SevenNet-l3i5 (machine-learned potential) predicts that orthorhombic CoNiPtSi₆ [Imm2, #44] has an enthalpy of formation of -0.43 eV/atom.
PET-OMat-S (machine-learned potential) gives LaFe2Si2 [I4/mmm] an enthalpy of formation of -0.61 eV/atom.